PBE+D3(BJ) gives sodium hydrogen difluoride (R-3m, rhombohedral) (-2.4% uniaxial strain along [0001]) an elastic strain energy of 1.554 meV/atom and a uniaxial stress σ (positive in tension) of -1.632 GPa. PET-OMat-S (machine-learned potential) gives ordered GaP0.2As0.8 (I-4, tetragonal) (-0.75% biaxial strain in the (001) plane) an elastic strain energy of 0.847 meV/atom and a mean in-plane stress σ_∥ (positive = tensile) of -0.797 GPa. PET-OMat-S (machine-learned potential) gives Si2CGe (P3m1, trigonal) (+1.6% biaxial strain in the (11-20) plane, other dimensions held) an elastic strain energy of 6.783 meV/atom and a mean in-plane stress σ_∥ (positive = tensile) of 4.225 GPa. SevenNet-0 (machine-learned potential) predicts that IrSb3 (Im-3) (-2.4% uniaxial strain along [111]) has an elastic strain energy of 2.455 meV/atom and a uniaxial stress σ (positive in tension) of -1.258 GPa. EAM (force field) gives Fe5Pt3Ni4 (Pm, monoclinic) (+2.4% biaxial strain in the (001) plane) an elastic strain energy of 10.41 meV/atom and a mean in-plane stress σ_∥ (positive = tensile) of 5.606 GPa. Tersoff (force field) gives Ge5Si (Imm2, orthorhombic) (-3% uniaxial strain along [100]) an elastic strain energy of 8.988 meV/atom and a uniaxial stress σ (positive in tension) of -4.255 GPa. PBE+D3(BJ) predicts that 2H delafossite silver aluminate (+1.5% biaxial strain in the (0001) plane, other dimensions held) has an elastic strain energy of 5.624 meV/atom and a mean in-plane stress σ_∥ (positive = tensile) of 5.054 GPa. GGA-PBE predicts that K2SnTe3 (Cmce, orthorhombic) (-1.5% biaxial strain in the (010) plane) has an elastic strain energy of 2.014 meV/atom and a mean in-plane stress σ_∥ (positive = tensile) of -0.517 GPa. PET-OMat-S+D3(BJ) (machine-learned potential) gives ScAl5N6 (C2/m) (+2% uniaxial strain along [010]) an elastic strain energy of 4.919 meV/atom and a uniaxial stress σ (positive in tension) of 8.881 GPa. PET-OMat-S (machine-learned potential) gives PbSnSeTe (R3m, rhombohedral) (-3.6% biaxial strain in the (0001) plane, other dimensions held) an elastic strain energy of 23.24 meV/atom and a mean in-plane stress σ_∥ (positive = tensile) of -3.534 GPa. GGA-PBE predicts that ordered AlP0.5Sb0.5 (R3m, rhombohedral) (+2% biaxial strain in the (0001) plane, other dimensions held) has an elastic strain energy of 8.641 meV/atom and a mean in-plane stress σ_∥ (positive = tensile) of 2.730 GPa. GGA-PBE gives ZnSnPAs (Pmm2) (-1% uniaxial strain along [010]) an elastic strain energy of 0.756 meV/atom and a uniaxial stress σ (positive in tension) of -0.967 GPa. PET-OMat-S (machine-learned potential) predicts that In2GaNAs2 (Imm2, orthorhombic) (+1.6% biaxial strain in the (010) plane) has an elastic strain energy of 4.084 meV/atom and a mean in-plane stress σ_∥ (positive = tensile) of 1.808 GPa. rigid-ion Morse (force field) predicts that ordered inverse spinel magnesium orthotitanate (-3% biaxial strain in the (001) plane) has an elastic strain energy of 12.60 meV/atom and a mean in-plane stress σ_∥ (positive = tensile) of -6.391 GPa. PET-OMAD-S (machine-learned potential) gives Ba2SrTi3O9 (P4mm) (+1.2% biaxial strain in the (001) plane) an elastic strain energy of 3.354 meV/atom and a mean in-plane stress σ_∥ (positive = tensile) of 3.523 GPa. GGA-PBE predicts that InGaAsBi (Pmm2, orthorhombic) (-2.4% biaxial strain in the (100) plane) has an elastic strain energy of 8.971 meV/atom and a mean in-plane stress σ_∥ (positive = tensile) of -1.964 GPa.